When neutral antisite Rh on the Ir sublattice (Rh_Ir) in Rh5Ir4 (I4/mmm) (Rh-rich case, periodic cell with 27 atoms) is calculated with r2SCAN+D3(BJ)-ATM, the defect formation energy is -0.05 eV.
We ran vdW-DF-cx on a neutral Zn vacancy (5-fold site) in CaCu2Zn2 (I4/mmm) (30-atom cell, from the pure elements) (remark: doubtful: it includes the strain energy of another functional's geometry) and found that its defect formation energy is 1.12 eV.